## trigonal Ag2Cu4SnAu (P3m1), periodic 2/2 multilayer
PBEsol results
density of states within about 0.4 eV of the Fermi energy: 0.316 states/eV per atom

## CdHgTe2 (P3m1)
PBEsol results
calculated VBM–CBM gap: 0.00 eV

## tetragonal LaScTaNbO8 (I-4), periodic 1/1 multilayer
SevenNet-l3i5 (machine-learned potential) results
E_f: -3.06 eV atom⁻¹

## hexagonal LaThAg4 (P6/mmm), periodic 1/1 multilayer
PET-OMat-S (machine-learned potential) results
bulk modulus K: 65 GPa